First-principles data

Within r2SCAN+rVV10, Li/P co-substituted wurtzite GaN with cation-site fractions of 4.17% Li and 4.17% P (stress-free, one quasi-random Ga44Li2P2N48 cell) is found to have a mean Li bond length of 2.017 angstrom.